First-principles data

Formula & Symmetry & Functional & Remark & Result \\
\hline
Si$_3$Sb$_4$ & P6$_3$/m, no. 176 & PET-OMat-S (machine-learned potential) & - & elastic modulus C$_{44}$ 8.97 GPa; Poisson's ratio ν$_H$ in the Hill approximation 0.376; v$_L$ (polycrystal) 3.372 km s⁻¹; aggregate shear-wave velocity V$_S$ 1.502 km s⁻¹; Debye temperature from elastic constants 157.4 K \\
Co$_2$PtAl$_3$ & P4/mmm, no. 123 & MACE-MPA-0 (machine-learned potential) & doubtful: it relaxed to a cell whose proportions differ from the given one's by over 8% & elastic modulus C$_{44}$ 108.0 GPa; Poisson's ratio ν$_H$ in the Hill approximation 0.336; v$_L$ (polycrystal) 5.766 km s⁻¹; aggregate shear-wave velocity V$_S$ 2.863 km s⁻¹; Debye temperature from elastic constants 411.6 K \\
PbGe$_8$Si$_3$ & P3m1, no. 156 & PET-OMAD-S (machine-learned potential) & - & elastic modulus C$_{44}$ 29.61 GPa; Poisson's ratio ν$_H$ in the Hill approximation 0.259; v$_L$ (polycrystal) 4.617 km s⁻¹; aggregate shear-wave velocity V$_S$ 2.632 km s⁻¹; Debye temperature from elastic constants 305.1 K \\
Ca$_2$MnI$_6$ & P$\bar{3}$1m, no. 162 & rVV10 & - & elastic modulus C$_{44}$ 5.88 GPa; maximum local spin moment 4.539 μB; Poisson's ratio ν$_H$ in the Hill approximation 0.289 \\
HfZrAuAg & P4mm, no. 99 & PET-MAD-S 1.6 (machine-learned potential) & - & elastic modulus C$_{44}$ 76.70 GPa; Poisson's ratio ν$_H$ in the Hill approximation 0.298; v$_L$ (polycrystal) 3.935 km s⁻¹; aggregate shear-wave velocity V$_S$ 2.111 km s⁻¹; Debye temperature from elastic constants 260.1 K \\
In$_3$Al$_2$SbAs$_4$ & R3m, no. 160 & GGA-PBEsol & - & elastic modulus C$_{44}$ 24.01 GPa; Poisson's ratio ν$_H$ in the Hill approximation 0.295; calculated Vickers hardness (empirical relation) 4.093 GPa; v$_L$ (polycrystal) 4.310 km s⁻¹; aggregate shear-wave velocity V$_S$ 2.325 km s⁻¹; Debye temperature from elastic constants 257.1 K \\
Ba$_3$LaO$_4$ & I4/mmm, no. 139 & MACE-MPA-0 (machine-learned potential) & - & elastic modulus C$_{44}$ 38.56 GPa; Poisson's ratio ν$_H$ in the Hill approximation 0.276; v$_L$ (polycrystal) 4.139 km s⁻¹; aggregate shear-wave velocity V$_S$ 2.303 km s⁻¹; Debye temperature from elastic constants 276.1 K \\
ZnNi4AlP & P4/mmm & SevenNet-0 (machine-learned potential) & - & elastic modulus C$_{44}$ 38.44 GPa; Poisson's ratio ν$_H$ in the Hill approximation 0.385; v$_L$ (polycrystal) 5.559 km s⁻¹; aggregate shear-wave velocity V$_S$ 2.404 km s⁻¹; Debye temperature from elastic constants 352.3 K \\
Y2PSb & P4/mmm & MACE-MPA-0 (machine-learned potential) & - & elastic modulus C$_{44}$ 35.22 GPa; Poisson's ratio ν$_H$ in the Hill approximation 0.220; v$_L$ (polycrystal) 5.079 km s⁻¹; aggregate shear-wave velocity V$_S$ 3.041 km s⁻¹; Debye temperature from elastic constants 335.8 K \\
LuH$_2$Br & R$\bar{3}$m, no. 166 & MACE-MPA-0+D3(BJ) (machine-learned potential) & - & elastic modulus C$_{44}$ 11.80 GPa; Poisson's ratio ν$_H$ in the Hill approximation 0.221 \\
Ti$_2$TaCu$_6$ & P6/mmm, no. 191 & EAM (force field) & - & elastic modulus C$_{44}$ 28.05 GPa; Poisson's ratio ν$_H$ in the Hill approximation 0.328; v$_L$ (polycrystal) 4.570 km s⁻¹; aggregate shear-wave velocity V$_S$ 2.313 km s⁻¹; Debye temperature from elastic constants 321.1 K \\
Hf2RhAu & P4/mmm & PET-OMAD-S (machine-learned potential) & doubtful: it relaxed to a cell whose proportions differ from the given one's by over 8% & elastic modulus C$_{44}$ 53.40 GPa; Poisson's ratio ν$_H$ in the Hill approximation 0.400; v$_L$ (polycrystal) 3.570 km s⁻¹; aggregate shear-wave velocity V$_S$ 1.455 km s⁻¹; Debye temperature from elastic constants 188.0 K \\